crystal	symmetry	system	theory	remark	result	experimental value
cubic zirconium aluminum oxide Zr₃Al₂O	P4₁32	-	DFT (r2SCAN)	-	shear modulus 92 GPa; Young's modulus 227 GPa	-
monoclinic thulium rhenium silicide Tm₂Re₃Si₄	P2₁/c	-	DFT (r2SCAN)	-	density 11.81 g/cm³; energy above competing phases -9 meV/atom; states at Fermi level 0.40 per eV per atom	-
inverse perovskite Ba₃PbN(2 2 1)	-	-	DFT (r2SCAN)	-	surface energy 0.41 J/m²	-
rhombohedral ordered Ga₀.₅Al₀.₅P(01-15)	R3m	-	DFT (r2SCAN)	may be polar	surface energy 1.28 J/m²	-
orthorhombic mercury vanadium oxide HgVO₃	Pnma	-	r²SCAN+U	-	density 8.97 g/cm³	-
cubic calcium nickel oxide Ca₂Ni₃O₈	P4₃32	-	r²SCAN+U+rVV10	-	density 4.44 g/cm³; energy above competing phases 180 meV/atom	-
Dy2Pd2O7	Fd-3m	-	DFT (r2SCAN)	-	bulk modulus 205 GPa	-
triclinic zinc aluminum oxide Zn₃Al₄O₉	P-1	-	hybrid DFT (HSE06)	-	magnetic moment 0.00 μB per atom	-
orthorhombic RaAg₂GeS₄	I222	elements: metals	r²SCAN+rVV10	another defect is cheaper	energy of the cheapest swap of two unlike atoms 1.44 eV	-
HfTiCN	R-3m	-	DFT (PBEsol)	-	density 9.74 g/cm³; energy above competing phases 52 meV/atom; states at Fermi level 0.29 per eV per atom	-
rhombohedral BiSiS₃	R-3	-	hybrid DFT (HSE06)	-	calculated band gap 1.65 eV	-
CoRu	Pmma	-	DFT (r2SCAN)	-	magnetic moment 0.00 μB per atom	-
BeZnSn2As4	I-4	-	DFT (r2SCAN)	-	bulk modulus 65 GPa	-
Al	Pm	-	r²SCAN, for its lowest face	-	surface energy 0.31 J/m²; work function 4.11 eV	Al (α-Al, fcc, Fm-3m): work function 4.28 eV
orthorhombic LaWSbO₆	Pca2₁	-	DFT (r2SCAN)	-	density 6.50 g/cm³; cohesive energy 6.00 eV/atom	-
orthorhombic BeSiAs₂	Pna2₁	H interstitial defect (Hᵢ)	r²SCAN, against HSE06's band edges	-	defect's donor level, below the conduction-band bottom 0.96 eV; defect's acceptor level, above the valence-band top 0.58 eV; defect's deepest level, from the nearer band edge 0.58 eV; formation energy of interstitial H⁺ at the valence-band top 1.49 eV	-
tetragonal GeO₂ (germanium dioxide)	I4₁/amd	-	DFT (r2SCAN)	-	formation energy -1.74 eV per atom	GeO2 (phase not stated): formation enthalpy -580 kJ/mol, or -2.004 eV/atom (298 K)
tetragonal hafnium silicide Hf₃Si	P4₂/n	-	DFT (r2SCAN)	-	shear modulus 74 GPa; Young's modulus 187 GPa	-
Ba8Hf6O19	P4/mmm	-	DFT (r2SCAN)	-	bulk modulus 120 GPa	-
monoclinic zirconium titanium carbide Zr₂Ti₂C₃	C2/m	-	DFT (r2SCAN)	-	bulk modulus 186 GPa	-
cubic ordered Mg₀.₂₅Cd₀.₇₅Te(1 0 0)	P-43m	-	r²SCAN+rVV10	-	surface energy 0.45 J/m²	-
orthorhombic MgBe₃Te₂Se₂	Pmn2₁	-	derived from a search for surface states (r²SCAN+rVV10)	may differ on a face or cut of like energy	share of the crystal's semilocal gap that the face keeps 96 %	-
tetragonal HgGaS₂Cl	I-4	-	hybrid DFT (HSE06)	-	calculated band gap 2.49 eV	-
monoclinic ordered BaTe₁.₅Se₁.₅	Cm	-	DFT (r2SCAN)	-	volume 31.9 Å³ per atom	-